Calculated properties

[r²SCAN] Ba₂CaO₆U (P2₁/c): hole mass (at 10° from the normal to the ab plane) = 2.5 m_e, hole mass (along b) = 3.3 m_e, hole mass (at 10° from a) = 3.6 m_e
[r²SCAN] Ca₅N₄Pu (C2/m): hole mass (along b) = 0.80 m_e, hole mass (at 15° from the normal to the ab plane) = 2.5 m_e, hole mass (at 15° from a) = 3.8 m_e
[r2SCAN+U+rVV10] Br₅MoTl (P1̄): hole mass (at 14° from b) = 1.4 m_e, hole mass (at 14° from the normal to the ab plane) = 3.2 m_e, hole mass (at 17° from a) = 7.0 m_e
[r2SCAN+rVV10] GaInSe₃ (P6₁): hole mass (in the ab plane) = 3.2 m_e, hole mass (along c) = 1.3 m_e
[r²SCAN] LiMo2O5(AsO4) (Pmmn): hole mass (along a) = 1.4 m_e, hole mass (along b) = 7.0 m_e, hole mass (along c) = 34 m_e
[r²SCAN] AuCs₂F₈I (Immm): hole mass (along a) = 7.0 m_e, hole mass (along b) = 11 m_e
[r²SCAN] CaCs₂O₇V₂ (P2₁/c): hole mass (along b) = 5.3 m_e, hole mass (along a) = 5.7 m_e
[r2SCAN+rVV10] AcFrS₂ (R3̄m): hole mass (in the ab plane) = 1.6 m_e, hole mass (along c) = 1.7 m_e
[r2SCAN+rVV10] In3NpBr7 (Cm): hole mass (along b) = 0.56 m_e, hole mass (at 12° from the normal to the bc plane) = 1.2 m_e, hole mass (at 12° from c) = 1.4 m_e
[r²SCAN] IO₆PbPd (C2): hole mass (at 9° from [10−1]) = 1.9 m_e, hole mass (along b) = 3.8 m_e, hole mass (at 10° from [101]) = 5.4 m_e
[r²SCAN] CsFH₃O₄P (Pbca): hole mass (along b) = 25 m_e, hole mass (along a) = 44 m_e
[r²SCAN] Ba3MgTa2O9 (P-3m1): hole mass (in the ab plane) = 2.1 m_e, hole mass (along c) = 2.2 m_e
[r²SCAN] GaH₅Sr (Pnma): hole mass (along b) = 2.0 m_e, hole mass (along c) = 11 m_e, hole mass (along a) = 13 m_e
[r2SCAN+rVV10] Mg2TeSe (Cm): hole mass (along b) = 0.29 m_e, hole mass (at 16° from the normal to the bc plane) = 3.5 m_e, hole mass (at 16° from c) = 12 m_e
[r2SCAN+U] TlBe2WF8 (R-3): hole mass (in the ab plane) = 8.7 m_e
[r2SCAN+rVV10] C₁₃H₂₀N₂O (P1̄): hole mass (at 16° from [110]) = 3.8 m_e, hole mass (at 7° from [1−10]) = 7.0 m_e
[r2SCAN+rVV10] K₃Pm₃S₈Zr (R3̄m): hole mass (in the ab plane) = 0.64 m_e, hole mass (along c) = 7.5 m_e
[r2SCAN+U+rVV10] Br₆CsKMo (P312): hole mass (in the ab plane) = 13 m_e
[r²SCAN] N₂SeTh₂ (P3̄m1): hole mass (in the ab plane) = 0.68 m_e
[r2SCAN+U] GaNi₂O₆Sb (R3): hole mass (in the ab plane) = 7.4 m_e, hole mass (along c) = 5.5 m_e
[r²SCAN] GeNb2O6 (R3m): hole mass (in the ab plane) = 10 m_e, hole mass (along c) = 4.8 m_e
[r2SCAN+rVV10] C₁₄H₁₄Br₂N₄Pb (P2/c): hole mass (along b) = 1.3 m_e, hole mass (along c) = 5.3 m_e, hole mass (normal to the bc plane) = 49 m_e
[r2SCAN+rVV10] Br₆HoRbSr (P3̄1c): hole mass (in the ab plane) = 16 m_e, hole mass (along c) = 2.0 m_e
[r2SCAN+rVV10] Tl6SnCl8 (R-3): hole mass (in the ab plane) = 3.4 m_e, hole mass (along c) = 5.3 m_e
[r2SCAN+rVV10] K2HgReCl8 (P2/m): hole mass (at 19° from the normal to the bc plane) = 8.8 m_e, hole mass (at 19° from c) = 31 m_e
[r2SCAN+U] Cl₄I₂Rb₂U (I4/mmm): hole mass (in the ab plane) = 16 m_e, hole mass (along c) = 11 m_e
[r²SCAN] Li2Pb3PuS6 (C2/m): hole mass (at 10° from [101]) = 0.42 m_e, hole mass (at 11° from [10−1]) = 1.1 m_e, hole mass (along b) = 2.2 m_e
[r²SCAN] MgO₄Pu (P2₁/c): hole mass (along b) = 3.5 m_e, hole mass (at 9° from c) = 3.8 m_e, hole mass (at 9° from the normal to the bc plane) = 9.3 m_e
[r²SCAN] Hf₂N₂O (P2₁/c): hole mass (at 19° from [10−1]) = 0.55 m_e, hole mass (along b) = 0.89 m_e, hole mass (at 17° from [101]) = 1.4 m_e
[r2SCAN+U] LaMnO₆SrTi (P1): hole mass (at 9° from the normal to the ac plane) = 1.6 m_e, hole mass (at 21° from [11−1]) = 1.7 m_e, hole mass (at 11° from [111]) = 2.4 m_e
[r2SCAN+rVV10] Br₄SnSr (C2/m): hole mass (normal to the ab plane) = 0.79 m_e, hole mass (along b) = 0.93 m_e, hole mass (along a) = 2.9 m_e
[r2SCAN+rVV10] CsFHfSe₂ (P2₁/m): hole mass (along b) = 0.16 m_e, hole mass (along c) = 3.4 m_e